{"formula": "InGaZnO4 (amorphous)", "case": "O atom (bonded to 1 In, 1 Ga and 1 Zn; 3.99 Å from the defect) at an O vacancy holding two H (charge 0; as two H on metals; the missing O was bonded to 2 In, 1 Ga and 1 Zn; nearest metals In at 2.1 Å, Zn at 2.2 Å, Ga at 2.3 Å, In at 2.6 Å and Zn at 3.0 Å)", "xc": "HSE06 on r2SCAN geometries", "remark": "such values missed their lab check; a learned potential made the glass", "C_Q(¹⁷O) [MHz]": 4.50}